DFT results

According to DFT (PBEsol), a Ru-on-Ga substitution (site 1 of 4) in InGa2AlAs4 (R3m, No. 160) (substituted fraction x = 1/12) (remark: doubtful: it relaxed to a cell whose proportions differ from the given one's by over 8%) has a total spin magnetic moment of the cell of 0.877 μ_B and a highest spin moment of any atom of 0.348 μ_B. At the DFT (PBE) level, a neutral Si vacancy (site 3 of 4) in SnSi4C5 (P3m1) (30-atom cell) (remark: doubtful: the moment doesn't fit the electron count, so bands are partly filled on this k-mesh) shows a total spin magnetic moment of the cell of 0.720 μ_B and a highest spin moment of any atom of 0.070 μ_B.